{"formula": "MgCuAs", "sg": "P4/nmm", "case": "Mg vacancy", "xc": "r²SCAN with HSE06 band edges", "(0/-) defect level above the top of the valence band [eV]": 0.01, "(0/-) defect level below the bottom of the conduction band [eV]": 0.22, "(-/2-) defect level above the top of the valence band [eV]": 0.02, "(-/2-) defect level below the bottom of the conduction band [eV]": 0.21}
{"formula": "monoclinic ZrO2", "sg": "P21/c", "case": "Zr monovacancy", "xc": "PBE0", "remark": "the host may rearrange around v_Zr(0); the host may rearrange around v_Zr(-1); v_Zr can rearrange into a lower defect", "(0/-) defect level above the top of the valence band [eV]": 2.34}
{"formula": "ZnGaAlO4", "sg": "Imma", "case": "Si at the Al position", "xc": "DFT-HSE06", "(+/0) defect level above the top of the valence band [eV]": 5.05, "(+/0) defect level below the bottom of the conduction band [eV]": 0.05}
{"formula": "CsAgO", "sg": "I4/mmm", "case": "C at the O position", "xc": "r²SCAN+rVV10 with HSE06 band edges", "(2+/+) defect level above the top of the valence band [eV]": 0.60, "(2+/+) defect level below the bottom of the conduction band [eV]": 2.15, "(+/0) defect level above the top of the valence band [eV]": 1.75, "(+/0) defect level below the bottom of the conduction band [eV]": 0.99, "(0/-) defect level above the top of the valence band [eV]": 2.31, "(0/-) defect level below the bottom of the conduction band [eV]": 0.43}